First-principles data

monoclinic HfO2 (space group P21/c), interstitial W, in its lowest form at each charge
functional: HSE06
remark: the supercell may bias an open shell's anisotropy; not checked against measurements
lowest principal value of the force dipole tensor at defect charge q = +1, Fermi level at the top of the valence band (positive when it dilates the crystal): 13.5 eV
intermediate principal component of the defect elastic dipole in charge state +1, Fermi energy at the valence-band maximum, positive for a defect that expands the host: 17.0 eV
highest elastic dipole principal value for the defect with charge +1, Fermi level at the top of the valence band (expansion positive): 26.9 eV

cassiterite (SnO₂), Al-In pair (AlSn–InSn), charge -1, spin 1/2, about Cs symmetry, nucleus: Al with 6 O at 1.86 to 2.06 Å, part of the defect, 2.06 Å from the atom with the most spin
functional: HSE06
remark: the isotropic part lacks core polarization
²⁷Al principal hyperfine constant Aii (smallest in magnitude): -12.3 MHz
intermediate-magnitude principal component of A(²⁷Al): -15.2 MHz
aluminum-27 A-tensor principal value with the largest magnitude: -15.5 MHz

single iridium adatom at a close-packed step of Ag(100)
functional: r2SCAN+rVV10
remark: the adatom is metastable, as it's lower once it enters or rearranges the surface
d(Ag)_min at the bottom of the step: 2.62 Å
Bader charge at the step's foot: -0.40 e
magnitude of the Hirshfeld spin moment at the step's foot: 0.67 μB

(101) surface of α-cristobalite SiO₂ with 4.9 Q³ silanols/nm², loss peak (mostly the O-H stretch of hydrogen-bonded OH bonded to Si) in the infrared difference spectrum (after less before, reacting groups only, field normal to the surface, 20 cm-1 line width) of the step O-MoCl3(OH)* + H2O → O-MoCl2(OH)2* + HCl (earlier: MoCl5 binds at O-H and loses Cl as HCl, then H2O replaces the grafted group's Cl with OH, releasing HCl), A_cell = 1.6 nm²
functional: r2SCAN+rVV10
remark: such values missed their lab check in r2SCAN+rVV10; the product may have lower forms
harmonic frequency ω: 3649 cm-1